Simulation summary

Compound; Case; Method; Remark; pre-reaction adsorption energy (negative = favorable) [eV]; Reaction energy from separated reactants to product [eV]
(101) face of α-cristobalite SiO2 carrying 4.9 OCH3 per nm²; etch step (*O)3Si(OCH3) + HCl(g) → (*O)2SiCl(OCH3) + *OH (HCl breaking the Si-O back bond), 1.63 nm² supercell; HSE06-D3(BJ)//r2SCAN+rVV10 with a CCSD(T) cluster correction; not checked against measurements; -0.31; 1.25